Computed values

| compound | symmetry | system | experiment | method | remark | result |
|---|---|---|---|---|---|---|
| Zn2CdMgO4 | Pm, No. 6 | - | - | GGA-PBE | - | formation enthalpy -1.61 eV atom⁻¹ |
| Bi3SbSe6 | - | neutral Se vacancy defect (Vac_Se) (site 3 of 6) in a sheet, 20-atom supercell, referenced to the pure elements | - | GGA-PBE | doubtful: it includes the strain energy of another functional's geometry | defect formation enthalpy ΔH_f 1.79 eV |
| Pb2Mn2Ca | I4/mmm, No. 139 | - | - | PET-OMat-S (machine-learned potential) | not the ground state | atomic volume 25.3 Å^3/atom |
| LaLuO3 (lanthanum lutetium oxide) | - | (11-20)-oriented film, slab thickness of about 8 Å, surface indexed in the ordered cell | - | GGA-PBE | - | E_vac − E_VBM 4.17 eV |
| Ni2Cu2Al3 | C2/m | (001) surface, 11.7 Å film | - | MACE-MPA-0 (machine-learned potential) | - | specific surface energy 1.76 J/m² |
| orthorhombic Cu2GeSe3 | Imm2 | (010) surface, 11.9 Å film | - | GGA-PBE | - | work function φ 4.78 eV |
| CuAl2 | P-3m1, No. 164 | neutral interstitial Cu (Cu_i), in the copper-rich limit, using a cell of 27 atoms | - | PBE+D3(BJ) | doubtful: it includes the strain energy of another functional's geometry | defect formation enthalpy ΔH_f 1.25 eV |
| γ-titanium aluminide | P4/mmm, No. 123 | (110) face, film thickness 12.0 Å | - | GGA-PBEsol | - | work function φ 4.15 eV |
| CuPt-ordered In0.5Ga0.5As | - | (11-20) face, film thickness 4.2 Å | In0.5Ga0.5As (alloy, F-43m): band gap = 0.72 eV (polycrystal, 300 K, direct, n = 5e16 to 2.5e18 cm-3, photoconductivity) | DFT-LDA | - | calculated band gap 1.55 eV |
| SnTiO4 | I-4m2, No. 119 | (100) face, film thickness 7.6 Å | - | DFT-LDA | - | E_vac − E_VBM 7.40 eV |
| Ni2Y2SiTe | R3m, No. 160 | - | - | PBEsol0 | - | calculated widest DOS gap near the Fermi level E_F 1.260 eV; calculated ε(lowest unoccupied) − ε(highest occupied) 1.260 eV |
| ZrCu2P2 | P-3m1, No. 164 | (0001) face, film thickness 18.2 Å | - | WC | - | density of states N(E) averaged over approximately E_F ± 0.2 eV 0.166 states/eV per atom |
| wilkmanite (trinickel tetraselenide) | C2/m, No. 12 | (001) face, film thickness 10.5 Å | - | GGA-PBEsol | - | work function φ 5.19 eV |
| ordered GaAs0.2Sb0.8 | Imm2, No. 44 | (100) face, film thickness 6.5 Å | bulk GaAs0.2Sb0.8 (alloy, F-43m): band gap = 0.68 eV (polycrystal, 300 K, optical) | WC | - | calculated band gap 0.20 eV |
| SnPbSSe | R3m, No. 160 | neutral Sn-on-Se antisite defect (Sn_Se), 28-atom host supercell | - | GGA-PBE | doubtful | net spin magnetization integrated over the cell 0.148 μB; maximum local spin moment 0.015 μB |
| NiPtSi | I-4m2, No. 119 | (100) face, film thickness 7.8 Å | - | SevenNet-0 (machine-learned potential) | - | specific surface energy 1.39 J/m² |
| BiSeI | Pnma | S substituting for I, 1 in 8 | - | r2SCAN+D3(BJ) | - | substitution energy 1.91 eV |
| HgZnSnSe2S2 | C2 | - | - | GGA-PBEsol | - | average distance between S and its 3 nearest neighbours 2.438 Å; average distance between Se and its 3 nearest neighbours 2.551 Å |
| Mn2Sb (dimanganese antimonide) | P4/nmm, No. 129 | (100) face, film thickness 5.8 Å | - | SevenNet-l3i5 (machine-learned potential) | not the ground state | specific surface energy 1.28 J/m² |
| WSiC2 | R3m, No. 160 | (11-20) face, film thickness 7.7 Å | - | GGA-PBEsol | - | mean nearest-neighbour (NN) spacing 1.887 Å; film thickness t from the outermost nuclear positions 6.493 Å; shortest interatomic contact 1.800 Å |
| Ta2Nb3CN4 | P3m1 | - | - | GGA-PBEsol | - | density of states N(E) averaged over approximately E_F ± 0.4 eV 0.289 states/eV per atom |
| InSb (indium antimonide) | P4/nmm, No. 129 | two-dimensional crystal, 4L | InSb (zinc blende, F-43m): work function = 4.77 eV | PBE+D3(BJ) | - | work function φ 4.64 eV |
| alpha-TiNBr | Pmmn | sheet, 2 layers | - | PBE+D3(BJ) | - | mean nearest-neighbour (NN) spacing 2.201 Å; thickness between the outermost atoms 13.76 Å; avg. interlayer spacing 8.272 Å |
| ordered Ge0.5Si0.5C | P-6m2, No. 187 | Al-on-Ge substitution (Al_Ge), substituted fraction x = 1/9 | - | DFT-LDA | doubtful: it includes the strain energy of another functional's geometry | substitution energy 0.55 eV |
| ordered CdSe0.5Te0.5 | P3m1, No. 156 | (11-20) face, film thickness 9.1 Å | - | GGA-PBE | - | CBM depth below vacuum 4.13 eV |
| BiSbSeTe2 | R3m | sheet, 1 layer | - | LAK | doubtful | E_vac − E_VBM 5.15 eV |
| calcite-type zinc carbonate | - | neutral Zn vacancy defect (Vac_Zn), 40-atom host supercell | - | GGA-PBEsol | doubtful: the moment doesn't fit the electron count, so bands are partly filled on this k-mesh | net spin magnetization integrated over the cell 1.811 μB; maximum local spin moment 0.095 μB |
| L12 AuCu3 | - | (111) face, film thickness 6.6 Å | - | r²SCAN | doubtful: it includes the strain energy of another functional's geometry | specific surface energy 1.33 J/m² |
| GaIn7AsSb7 | P1, No. 1 | neutral Ga-on-In antisite defect (Ga_In) (site 3 of 7), 32-atom host supercell | - | GGA-PBEsol | - | calculated ε(lowest unoccupied) − ε(highest occupied) 0.018 eV |
| L21-AlNi2Ti | - | (110) face, film thickness 8.3 Å | - | GGA-PBE | - | mean nearest-neighbour (NN) spacing 2.474 Å; film thickness t from the outermost nuclear positions 6.335 Å; shortest interatomic contact 2.419 Å |
| IrK4O4 | I4/m, No. 87 | (100) face, film thickness 15.6 Å | - | GGA-PBEsol | - | magnetic moment 0.33 μ_B/atom |
| Pd2CaAs2 | I4/mmm, No. 139 | (100) face, film thickness 4.4 Å | - | GGA-PBE | - | specific surface energy 0.66 J/m² |